First-principles data

With HSE06-D3(BJ)//r2SCAN+rVV10, we obtain for the reaction O-Ge(OEt)3* + NH3 → O-Ge(NH2)(OEt)2* + EtOH (co-reactant's ligand exchange; following O-H* + Ge(OEt)4 → O-Ge(OEt)3* + EtOH; the grafted Ge is bonded to one O of the surface) on α-cristobalite SiO$_{2}$(101) slab with 4.9 single Si–OH groups per square nanometer of surface (1.63 nm² cell) (remark: r2SCAN+rVV10 missed its lab check on barriers; a higher saddle may lie on the way) an energy barrier relative to the adsorbed reactants of 0.88 eV, an energy of the transition state with respect to the infinitely separated reactants of 0.13 eV, a transition-state energy relative to the adsorbed products of 0.51 eV and an overall barrier E$_{b}$ (biggest climb from any state to a downstream state, up to and including desorption) of 1.18 eV. Calculations on the etch step *GaCl2 + *N + HF(g) + HF(g) → *GaCl2-F + *N-H + HF(g), where F is shared with Ga and Ga (HF splitting its H-F bond over GaCl2 and N, with a second HF as the proton's relay) on GaN(0001) with 75 % Cl coverage relative to top-layer Ga (1.05 nm² cell) with RPBE//r2SCAN+rVV10 (remark: not checked against measurements; other bonds change too; the polar slab has an unscreened field; the product isn't quite the equation's) yield a reaction energy at infinite separation of both reactants and products of 1.51 eV and an energy of reaction from the isolated reactants to the adsorbed products, without desorption of 1.89 eV.